Computed values

With r2SCAN+rVV10, we obtain for an isolated Ta atom adsorbed at the B-type ledge of Al(111) (triangular microfacet geometry) (remark: this method missed its lab check on barriers; the adatom is metastable, as it's lower once it enters or rearranges the surface; it may sink or react before it hops; the adatom is partly embedded, or the surface buckles under it) an E_a for hopping along the step foot of 0.257 eV.

With RPBE, we obtain for one W adatom at the A step of Pd(111), the step with a square microfacet (remark: the same calculation in r2SCAN+rVV10 missed its lab check on barriers; the adatom is metastable, as it's lower once it enters or rearranges the surface; the slab's magnetism may be an artefact) an E_a for hopping along the step foot of 0.928 eV.